Calculated properties

barium tin oxide (BaSn2O3) (space group C2/c, no. 15) by r2SCAN → K0 44 GPa
intermetallic SrPd2Sn4 (111) surface (space group Cmcm, no. 63) by r²SCAN+rVV10 → E_vac − EF 3.39 eV
chalcopyrite BeSnAs2 by PBEsol, with HSE06's band energies → μ(m*_DOS/m0)^(3/2) for electrons 190 cm²/Vs, electron mobility along the c axis 82 cm²/Vs
HgCdSeS (space group I212121), (001) surface by r2SCAN → surface formation energy 0.17 J m⁻²
CuIn2AsS2 (space group Cm, no. 8) by r²SCAN+rVV10 → K0 67 GPa
potassium cobalt phosphide (KCo2P2) (space group I4/mmm, no. 139) by isotropic Eliashberg theory in r²SCAN → r2SCAN superconducting transition temperature from isotropic Eliashberg theory including any spin-orbit correction 0.0 K
Sb2TeBr (space group R-3m, no. 166) by r²SCAN+rVV10 → shear modulus μ 13 GPa, elastic modulus 32 GPa
K2NaAlP2 (space group Ibam) by r2SCAN → cell volume per atom 25.2 Å3/atom